We ran HSE06 on a (100)-oriented HfPd2Cu surface in Pmmn, #59 (9.1 Å thick) and found that its D(E) averaged from about 0.2 eV below to about 0.2 eV above E_F is 0.413 states/eV per atom.
We ran vdW-DF-C09 on the (101) surface of Ni8Sb in I4/mmm (12.9 Å film) and found that its D(E) averaged from about 0.2 eV below to about 0.2 eV above E_F is 1.544 states/eV per atom, its spin polarization near the Fermi level is -48.19 % and its largest local magnetic moment (spin contribution) is 0.402 μB.
We ran EV93 on Co2NiAl3 in P4/mmm, #123 and found that its D(E) averaged from about 0.2 eV below to about 0.2 eV above E_F is 0.599 states/eV per atom.
When a (001)-oriented SrZn surface in Pnma, #62 (12.4 Å thick) is calculated with r2SCAN (remark: doubtful), the D(E) averaged from about 0.2 eV below to about 0.2 eV above E_F is 0.828 states/eV per atom.
When a (100)-oriented CaTi2Ga4 surface in I4/mmm, #139 (10.2 Å thick) is calculated with LDA, the D(E) averaged from about 0.2 eV below to about 0.2 eV above E_F is 0.804 states/eV per atom.
When a (10-10)-oriented TaWN surface in P31m, #157 (9.0 Å thick) is calculated with r2SCAN, the D(E) averaged from about 0.2 eV below to about 0.2 eV above E_F is 0.543 states/eV per atom.
We ran r2SCAN on the (001) surface of Ti2TaCo3 in Imma (11.8 Å film) and found that its D(E) averaged from about 0.2 eV below to about 0.2 eV above E_F is 0.942 states/eV per atom.
When the (001) surface of La2NiAgZn in P21/m (20.7 Å film) is calculated with r2SCAN+rVV10, the D(E) averaged from about 0.2 eV below to about 0.2 eV above E_F is 0.710 states/eV per atom.
When the (110) surface of TiTa2Nb2 in C2/m (8.7 Å film) is calculated with HISS, the D(E) averaged from about 0.2 eV below to about 0.2 eV above E_F is 0.854 states/eV per atom.
We ran r2SCAN+SOC on Ni2Cu7 in P-31m and found that its D(E) averaged from about 0.2 eV below to about 0.2 eV above E_F is 0.499 states/eV per atom.
We ran r2SCAN on V3Mo3Sb2 in R32 and found that its D(E) averaged from about 0.2 eV below to about 0.2 eV above E_F is 0.636 states/eV per atom.
We ran r2SCAN on the (10-10) surface of Sc3RuCo2Sn3 in P-62m (19.2 Å film) and found that its D(E) averaged from about 0.2 eV below to about 0.2 eV above E_F is 0.638 states/eV per atom, its spin polarization near the Fermi level is -25.36 % and its largest local magnetic moment (spin contribution) is 1.103 μB.
We ran r2SCAN on a (111)-oriented cubic K2IrBr6 surface (11.7 Å thick) and found that its D(E) averaged from about 0.2 eV below to about 0.2 eV above E_F is 0.993 states/eV per atom.
We ran HSE03 on a (010)-oriented Nb2Sn3 surface in Cmce, #64 (10.1 Å thick) and found that its D(E) averaged from about 0.2 eV below to about 0.2 eV above E_F is 0.490 states/eV per atom.
We ran PBEsol on the (10-10) surface of ScAg3Zn2 in P63/mmc (11.6 Å film) and found that its D(E) averaged from about 0.2 eV below to about 0.2 eV above E_F is 0.502 states/eV per atom.
When CrFe3Sb4 in P-3m1, #164 is calculated with PBEsol, the D(E) averaged from about 0.2 eV below to about 0.2 eV above E_F is 0.846 states/eV per atom, the spin polarization near the Fermi level is -17.12 % and the largest local magnetic moment (spin contribution) is 2.579 μB.